{"formula": "InGaZnO4 quenched into the amorphous state at 3 K ps⁻¹", "case": "O atom (bonded to 2 In, 1 Ga and 1 Zn at 1.91 to 2.35 Å), sample 8, generated by quenching, no defect introduced", "xc": "r²SCAN", "remark": "such values missed their lab check; a learned potential made the glass", "nuclear quadrupole coupling constant C_Q of ¹⁷O [MHz]": -2.85, "EFG asymmetry parameter η": 0.33}